1. cubic In2O3, Ca_In, charge 0, spin 1/2, on the In site with 6 O at a mean 2.18 Å, about C1 symmetry, nucleus: Ca with 6 O at 2.27 to 2.42 Å, part of the defect, 2.42 Å from the atom with the most spin: PBEsol on HSE06 geometries (remark: a lower, rearranged state exists) quadrupole coupling eQVzz/h of ⁴³Ca -3.82 MHz, net spin on the atom (in its Voronoi cell) -0.002 electrons